Calculations on orthorhombic GdSI (Pmmn) with r2SCAN+rVV10 yield an energy of exfoliation of 11.4 meV/Å^2. With r2SCAN+rVV10, we obtain for monoclinic TlBiO2 (P2/c) (remark: no self-trapped carrier was found) a self-trapping energy of the electron polaron of 0.00 eV.